1. (110)-oriented SrTiO3/CaZrO3 perovskite superlattice, 1 and 1 cation planes in turn, stress-free: HSE06 on r2SCAN+rVV10 geometries (remark: not checked against measurements) energy relative to 0.5 perovskite SrTiO3 + 0.5 perovskite CaZrO3 90.2 meV per formula unit